Computed values

When Ac₅As₂O₁₀Cl (C2/m, no. 12) is calculated with r2SCAN, the energy above hull is 0.0 meV/atom, the cohesive energy is 6.05 eV/atom, the density is 7.43 g/cm³ and the formation energy with spin-orbit coupling is -3.099 eV/atom. When Al₃AsTe₃ (Cm, no. 8) is calculated with r2SCAN+rVV10, the energy above hull is 23 meV/atom, the cohesive energy is 3.64 eV/atom, the density is 4.46 g/cm³ and the formation energy with spin-orbit coupling is -0.519 eV/atom.